First-principles data

Q³ α-cristobalite SiO2(101) surface (4.9 SiOH nm⁻²), band of the symmetric C-H stretch of CH3 bonded to N (2 modes per cell) at the reacting site after the step O-Hf(C5H5)(NMe2)2* → O-HfH(C5H5)(NMe2)* + MeN=CH2 (earlier: HfCp(NMe2)3 binds at O-H and loses NMe2 as HNMe2), cell area 1.6 nm² / DFT-PBEsol (remark: not checked against measurements; the product may have lower forms) / infrared intensity (per cell, field normal to the surface) 34 km/mol
Si(110) covered with hydrogen except at the reacting site, band of the antisymmetric C-H stretch of CH3 bonded to Si (2 modes per cell) at the reacting site after the step SiH3CH3(g) → SiH2CH3* + H* (at two bonded surface atoms (bare Si and bare Si)), cell area 1.3 nm² / r²SCAN+rVV10 (remark: not checked against measurements; this method's intensities are noisy on Si and Ge, and weak ones by twofold or more; the product may have lower forms) / infrared intensity (per cell, field normal to the surface) 2.8 km/mol
β-Si3N4(0001) with 6.0 NH2 and 6.0 NH per nm², band of the Mo-N stretch of N bonded to Mo and Si (mixed with the twist of NH2 bonded to two Si; Si-N stretch of N bonded to Mo and Si; one mode per cell) at the reacting site before the step N-MoF5* + NH3 → N-MoF4(NH2)* + HF (earlier: MoF6 binds at N-H and loses F as HF; one surface proton had also moved), 1.5 nm² cell / DFT-PBEsol (remark: not checked against measurements) / infrared intensity (per cell, field normal to the surface) 210 km/mol